{"compound": "Zr3S2Te2Se2", "space_group": "P1, #1", "system": "P1 chemical order, 53% hetero-pairs", "method": "rev-vdW-DF2", "cell volume per atom [Å^3/atom]": 26.5}
{"compound": "Au2Pb3", "space_group": "P6_3/mmc, #194", "system": "+1% (0001) biaxial strain", "method": "hybrid DFT (HSE06)", "cell volume per atom [Å^3/atom]": 27.1}
{"compound": "AgBiSb2Te4", "space_group": "Pmmm, #47", "method": "DFT (PBEsol)", "cell volume per atom [Å^3/atom]": 29.2}
{"compound": "Cs2TiF2Br4", "space_group": "C2/m, #12", "method": "DFT (r2SCAN)", "cell volume per atom [Å^3/atom]": 32.8}